Computed values

Task: estimate the a learned potential result for amorphous Si60Sr40 oxynitride with 28% N.
Answer: density ρ 3.493 g/cm^3, atomic density 68.722 atoms/nm³ and mean cation co-ordination number 5.176

Q: What does r²SCAN+rVV10 give for amorphous Se-Ge-Sb (33 at.% Ge and 20 at.% Sb, balance Se) (remark: a learned potential made the glass)?
A: The density ρ is 5.067 g/cm^3, the elastic modulus is 26.788 GPa, the average CN is 2.920, the bond length averaged over all bonds is 2.568 angstrom and the formation energy relative to the pure elements is -0.099 eV/atom.

Task: estimate the r²SCAN+rVV10 result for amorphous SiZrMgON (25.6 at.% Si, 7.4 at.% Zr, 5.8 at.% Mg, 39.8 at.% O and 21.4 at.% N) (remark: a learned potential made the glass).
Answer: density ρ 3.35 g/cm^3

Q: What does r²SCAN+rVV10 give for amorphous silicon zinc boron oxide (Si₀.₅₃Zn₀.₃₈B₀.₀₉O₁.₅₇₅) (remark: a learned potential made the glass)?
A: The density ρ is 3.146 g/cm^3, the elastic modulus is 66.374 GPa, the mean number of nearest neighbours around a cation is 3.966, the bond length averaged over all bonds is 1.750 angstrom and the formation energy relative to the pure elements is -2.491 eV/atom.